Computed values

Within r²SCAN+rVV10, the neutral point defect V_P (site 1 of 3) in Al7As4P3 (space group R3m, no. 160) (56-atom host supercell) (remark: doubtful: the moment doesn't fit the electron count, so bands are partly filled on this k-mesh) is found to have a net spin moment of the cell of 0.778 μB and a largest spin moment on one atom of 0.075 μB. Bi substituting for Sn (6-fold site) in SrSn2Te3 (space group Pmc21) (1 in 8) was studied in N12 (remark: doubtful: the moment doesn't fit the electron count, so bands are partly filled on this k-mesh), where its net spin moment of the cell equals 0.666 μB and its largest spin moment on one atom equals 0.105 μB. Within MS-B86bl, Sr substituting for Ti in Ti3Al (space group P63/mmc) (1 in 18) is found to have a net spin moment of the cell of 2.018 μB and a largest spin moment on one atom of 0.310 μB. The neutral point defect H_i in Cs2LiO4P (space group Cmc21, no. 36) (32-atom host supercell) was studied in r²SCAN+rVV10, where its net spin moment of the cell equals 1 μB. The neutral point defect V_F (site 4 of 4) in gallium fluoride (space group Cmcm, no. 63) (24-atom host supercell) was studied in r²SCAN+D4, where its net spin moment of the cell equals 1 μB and its largest spin moment on one atom equals 0.155 μB. The neutral point defect Sr_La in LaPSeSr (space group R3m, no. 160) (28-atom host supercell) was studied in WC (remark: doubtful), where its net spin moment of the cell equals 0.085 μB and its largest spin moment on one atom equals 0.012 μB. The neutral point defect V_Ge (site 3 of 6) in Ge2SiSn (space group Pmm2, no. 25) (32-atom host supercell) was studied in HSE06 (remark: doubtful), where its net spin moment of the cell equals 0.000 μB. Within AK13, the point defect Pb_Cu in copper zinc silicon sulfide (space group Pmn21, no. 31) (1 in every 8 substituted) is found to have a net spin moment of the cell of 0.997 μB and a largest spin moment on one atom of 0.253 μB.